Calculations on BaAlGeH (P3m1) with r2SCAN shifted to the HSE06 gap yield a refractive index at 589 nm (E ⊥ c) of 5.10 and a RI at 589 nm (along c) of 3.82.
With r²SCAN, we obtain for the Rb-Ga compound RbGa7 (R-3m, #166) a DOS(E_F) of 0.20 per eV per atom.
With r2SCAN+rVV10, we obtain for the thallium protactinium sulfide Tl3PaS4 (Cmmm, #65) a theoretical min. direct gap of 0.93 eV and a theoretical SOC-corrected band gap of 0.35 eV.
Calculations on FeB-type zirconium monogermanide with r²SCAN yield a ⟨q_Bader⟩(Zr) of 1.36 e and a ⟨q_Bader⟩(Ge) of -1.36 e.
Calculations on the Ta-Ni-Zn compound Ta2NiZn3 (P6_3/mmc, #194) with r²SCAN yield a volume magnetization μ_0M of 0.18 T and a P(E_F) of -25 %.
With r2SCAN+rVV10, we obtain for the mercury beryllium telluride HgBeTe2 (Pna2_1, #33) an electric field gradient V_zz at Be of 0.037 ×10²¹ V/m², a beryllium electric field gradient (EFG) asymmetry parameter of 0.14, a modulus of the beryllium nuclear quadrupole coupling e²Qq/h of 0.048 MHz and a frequency of the uppermost Be NQR line of 0.024 MHz.
With r²SCAN, we obtain for Fe2GaAl (I4/mmm) a ⟨q_Bader⟩(Fe) of -0.53 e, a ⟨q_Bader⟩(Ga) of -0.35 e and a ⟨q_Bader⟩(Al) of 1.42 e.
With r²SCAN, we obtain for the Sr-Pd-Pt compound Sr8Pd3Pt2 (Cmmm, #65) a small-sphere absorption in water over the 400–700 nm range of 38 μm²/μm³ and a small-sphere absorption in water over the 700–1350 nm range of 6.0 μm²/μm³.
With r²SCAN, we obtain for the Ba-Pd-Zn compound BaPd2Zn (R-3m, #166) a DOS(E_F) of 0.37 per eV per atom.
With r²SCAN, we obtain for the Pt-Al compound Pt3Al2 (I4/mmm, #139) a lightness (L*) of 77, a color coordinate a* of 6, a colour coordinate b* of 12 and a C*_ab of 14.
Calculations on ordered Na1.5Li0.5TiSe3 (C2/m, #12) with r2SCAN shifted to the HSE06 gap yield a n(589 nm) at 3° from the a axis of 2.63, a b-axis refractive index at 589 nm of 2.76 and a refractive index at 589 nm approximately along c* of 3.32.
With r²SCAN, we obtain for the gold gallium antimonide Au5GaSb (P4/mmm, #123) a small-sphere absorption in water over the 400–700 nm range of 19 μm²/μm³ and a small-sphere absorption in water over the 700–1350 nm range of 2.3 μm²/μm³.
Calculations on the thallium barium plutonium oxide Tl2Ba3PuO9 (P-3m1, #164) with r²SCAN yield a m_e* of 0.69 m0.
Calculations on Ti4SbN2S (P-6m2, #187) with r²SCAN yield a NN Ti–N separation of 2.12 Å, a NN Ti–S separation of 2.52 Å and a NN Ti–Sb separation of 2.85 Å.
With r2SCAN + spin-orbit coupling, we obtain for ordered Hg0.25Cd0.75Se (P-43m, #215) a VB split-off energy of 0.32 eV, a hole-band spin splitting of 3 meV and a conduction-band spin splitting of 0.00 meV.
Calculations on the hafnium palladium antimonide HfPd7Sb2 (I4/mmm, #139) with r²SCAN yield a cell volume per atom of 17.9 Å3/atom.
With r²SCAN, we obtain for the barium platinum germanide BaPt5Ge3 (Cmcm, #63) a bare intraband plasma frequency ħω_p of 3.03 eV, a minimum principal-axis bare plasma energy ħω_p,min of 2.29 eV, an energy of the lowest plasmon mode of 13.02 eV, an α_s (opaque sample) of 46 %, a daylight transmittance of a 10 nm film of 27 % and a width of the photon-energy range with hyperbolic dispersion of 0.00 eV.
Calculations on the lithium cerium manganese sulfide Li3Ce2MnS6 (C2/m, #12) with r²SCAN yield a ⟨q_Bader⟩(Li) of 0.91 e, a ⟨q_Bader⟩(Ce) of 1.93 e, a ⟨q_Bader⟩(Mn) of 1.29 e and a ⟨q_Bader⟩(S) of -1.31 e.
With r²SCAN, we obtain for the vanadium gallium silicide V12Ga3Si (Pmmm, #47) a largest magnetic moment from the spin density integrated over an atomic sphere of 1.07 Bohr magnetons.
Calculations on the potassium lithium palladium fluoride K3Li2PdF9 (P-3m1, #164) with r²SCAN yield a conduction-band density-of-states effective mass of 8.3 m0, a N_C (300 K) of 6e+20 cm^-3, an energy difference between the first and second conduction bands of 0.09 eV, a hole effective mass m_p* of 5.0 m0, a valence band DOS mass of 9.1 m0 and an effective density of states at the valence band edge at 300 K of 6.9e+20 cm^-3.
With r2SCAN+rVV10, we obtain for SrSn2Bi2 (P21/m) an average atomic basin volume of strontium from Bader analysis of 20.9 Å^3, an average atomic basin volume of tin from Bader analysis of 29.8 Å^3 and an average atomic basin volume of bismuth from Bader analysis of 38.5 Å^3.
With r²SCAN, we obtain for the gold tin antimonide Au8SnSb6 (P-1, #2) a NN Au–Sb separation of 2.68 Å and a NN Au–Sn separation of 2.85 Å.
Calculations on the W-Fe-Ru compound WFeRu2 (P4/mmm, #123) with r²SCAN yield a stiffness coefficient c11 of 360 GPa, a stiffness coefficient c12 of 161 GPa, a stiffness coefficient c13 of 274 GPa, a stiffness coefficient c33 of 368 GPa, a stiffness coefficient c44 of 185 GPa and a stiffness coefficient c66 of 161 GPa.
With r²SCAN, we obtain for the Nb-V-Mo compound NbVMo3 (Cmcm, #63) an ε″ (interband, 3 eV) of 20 and an ε″ (interband, 5 eV) of 17.